DD-PBE0 on HSE06 geometries gives a La–La defect pair (La_Zr–La_Zr) in monoclinic ZrO₂ (charge -1, spin 1/2, about C1 symmetry, nucleus: Zr with 7 O at 2.05 to 2.27 Å, 2.18 Å from the atom with the most spin) (remark: this charge is never the stable one; the isotropic part lacks core polarization) a ⁹¹Zr anisotropic hyperfine coupling constant b (A∥ = a + 2b) of 0.38 MHz.